{"formula": "Ag2Mo2O7", "sg": "P-1", "case": "Mn substituting for Ag (5-fold site), 1 in 8", "xc": "r2SCAN", "substitution energy [eV]": -2.24}
{"formula": "barium silver antimonide (BaAg3Sb2)", "sg": "P-1, #2", "case": "Va_Sb[0] center (5-fold site), 24-atom cell, from the pure elements", "xc": "HSE06", "remark": "doubtful: it includes the strain energy of another functional's geometry", "defect formation energy [eV]": 1.21}
{"formula": "CrPd12Bi3", "sg": "P4/mmm", "case": "neutral Pd-on-Bi antisite (site 2 of 2), 32-atom cell, from the pure elements", "xc": "r2SCAN+rVV10", "remark": "doubtful: it includes the strain energy of another functional's geometry", "defect formation energy [eV]": 1.08}
{"formula": "calcium rhodium germanide (CaRh3Ge2)", "sg": "P6/mmm, #191", "xc": "r2SCAN", "elastic stiffness constant C44 [GPa]": 83.97, "Poisson's ratio νH in the Hill approximation": 0.271, "polycrystalline longitudinal sound velocity [km s⁻¹]": 5.693, "aggregate shear-wave velocity VS [km s⁻¹]": 3.193, "ΘD (elastic) [K]": 411.2}